Computed values

| Formula | Space group | Case | Theory | Remark | Result |
|---|---|---|---|---|---|
| Hg2Cd4S5Se | No. 156 | Al-for-Hg substitution (next to 1 S and 3 Se), 1 in 6 | MACE-MPA-0+D3(BJ) (machine-learned potential) | - | substitutional energy -1.60 eV |
| Mo3Mg2O8 | No. 186 | Si-for-Mg substitution (4-fold site), 1 in 4 | optB88-vdW | doubtful: it includes the strain energy of another functional's geometry | substitutional energy 1.48 eV |
| Co2CuAs2O8 | No. 2 | - | r2SCAN meta-GGA | doubtful | harmonic average of the effective mass of holes over crystal directions 6.359 m_e |
| SnGe6Si | R3m | neutral Sn interstitial, 32-atom cell | DFT (PBEsol) | - | near-Fermi-level density of states (DOS, window half-width ≈ 0.4 eV) 0.173 states/eV per atom |